At the r²SCAN+rVV10 level, K₂PdAs₂ [Cmcm] shows a shear modulus of 14 GPa and a Young's modulus of 35 GPa. According to r²SCAN, Al₁₇O₂₁N₃ [P1] has a shear modulus of 133 GPa and a Young's modulus of 332 GPa. According to r²SCAN+rVV10, Sr₃P₂ (strontium phosphide) [I4̄2d] has a shear modulus of 24 GPa and a Young's modulus of 60 GPa. According to r²SCAN, Y2HgO4 [C2/m] has a shear modulus of 53 GPa and a Young's modulus of 138 GPa. At the r²SCAN level, Na2ICl [R-3m] shows a shear modulus of 13 GPa and a Young's modulus of 31 GPa. At the r²SCAN level, CaHgO₂ [R3̄m] shows a shear modulus of 17 GPa and a Young's modulus of 47 GPa. According to r²SCAN+rVV10, GeSb₄Se₄ [P3̄m1] has a shear modulus of 22 GPa and a Young's modulus of 55 GPa. At the r²SCAN+rVV10 level, Zn2GaO2N [Cmc21] shows a shear modulus of 59 GPa and a Young's modulus of 158 GPa. According to r²SCAN+U, Rb₅GdMo₄O₁₆ [P2/m] has a shear modulus of 18 GPa and a Young's modulus of 46 GPa. At the r²SCAN level, Ca₃In₂O₆ [Pmc2₁] shows a shear modulus of 60 GPa and a Young's modulus of 156 GPa. At the r²SCAN level, Cu16Zn7NiSn8Se24S8 [P1] shows a shear modulus of 27 GPa and a Young's modulus of 71 GPa. At the r²SCAN level, La₂ZnO₄ [Pnma] shows a shear modulus of 39 GPa and a Young's modulus of 103 GPa. At the r²SCAN level, YHfZr₂N₄ [R3m] shows a shear modulus of 156 GPa and a Young's modulus of 386 GPa. At the r²SCAN+U level, SrSiF₆ (strontium hexafluorosilicate) [R3̄m] shows a shear modulus of 32 GPa and a Young's modulus of 83 GPa. At the r²SCAN level, GdCd₅ [Cmmm] shows a shear modulus of 24 GPa and a Young's modulus of 63 GPa. According to r²SCAN, Hf₃NbMn₈ [P3m1] has a shear modulus of 98 GPa and a Young's modulus of 219 GPa. At the r²SCAN+rVV10 level, Ho₅Co₂Bi [I4/mcm] shows a shear modulus of 24 GPa and a Young's modulus of 64 GPa. At the r²SCAN+U level, Co₂As₂O₅ [Pccn] shows a shear modulus of 42 GPa and a Young's modulus of 109 GPa. According to r²SCAN+rVV10, CuHg₂GaS₄ [I4̄2m] has a shear modulus of 20 GPa and a Young's modulus of 56 GPa. At the r²SCAN+rVV10 level, Hf2Ge [I4/mcm] shows a shear modulus of 105 GPa and a Young's modulus of 254 GPa. At the r²SCAN+rVV10 level, tetradymite Bi₂Te₂S shows a shear modulus of 19 GPa and a Young's modulus of 46 GPa. At the r²SCAN level, Ti₂Cr₃Si [P6₃/mmc] shows a shear modulus of 75 GPa and a Young's modulus of 200 GPa. According to r²SCAN, TiNb₆Mo₃ [C2/m] has a shear modulus of 41 GPa and a Young's modulus of 115 GPa. According to r²SCAN, Sc₅Cu₂Sb [I4/mcm] has a shear modulus of 29 GPa and a Young's modulus of 78 GPa.